DFT results

the gas-phase reaction Ru2Cl4(CO)6 → 2 RuCl2(CO)3 / r²SCAN+rVV10//PBE0-D3(BJ) (remark: not checked against measurements) / heat of dissociation at 298 K 196.5 kJ mol⁻¹
gas-phase reaction [CdI2]2 → 2 CdI2 / CCSD(T)//PBE0-D3(BJ) (remark: not checked against measurements) / ΔH_diss at 298 K 81.5 kJ mol⁻¹
gas-phase reaction [Ga(vinyl)Cl2]2 → 2 Ga(vinyl)Cl2 / PBE0-D3(BJ) (remark: not checked against measurements) / ΔH_diss at 298 K 92.3 kJ mol⁻¹ / ΔS of reaction at T = 298 K and p = 1 bar 184 J/(mol K)
gas-phase reaction Ru2Cl8 → 2 RuCl4 / optB88-vdW//PBE0-D3(BJ) (remark: not checked against measurements; a ground state's spin is unsure) / heat of dissociation at 298 K 81.8 kJ mol⁻¹
gas-phase reaction [In(OtBu)3]2 → 2 In(OtBu)3 / PBE0-D3(BJ) (remark: not checked against measurements) / ΔH_diss at 298 K 229.7 kJ mol⁻¹ / ΔS of reaction at T = 298 K and p = 1 bar 224 J/(mol K)
gas-phase reaction [ZrBr4]2 → 2 ZrBr4 / r²SCAN-D4//PBE0-D3(BJ) (remark: not checked against measurements) / ΔH_diss at 298 K 22.7 kJ mol⁻¹
gas-phase reaction [Mg(OiPr)2]2 → 2 Mg(OiPr)2 / ωB97M(2)//PBE0-D3(BJ) (remark: not checked against measurements) / ΔH_diss at 298 K 292.5 kJ mol⁻¹
gas-phase reaction [Sc(SMe)3]2 → 2 Sc(SMe)3 / r²SCAN-D4//PBE0-D3(BJ) (remark: not checked against measurements) / ΔH_diss at 298 K 262.9 kJ mol⁻¹